DFT results

Compound, Symmetry, Case, Method, Result
AgY₂Mg, "P4/mmm, tetragonal", -, LDA+SOC, density of states within about 0.2 eV of the Fermi level 1.115 states/eV per atom; mean Fermi velocity 2.357 10⁵ m/s
Mo₄W₃Ta, "Pmmm, orthorhombic", (100)-plane biaxial strain: +1.5%, rev-vdW-DF2, density of states within about 0.2 eV of the Fermi level 0.554 states/eV per atom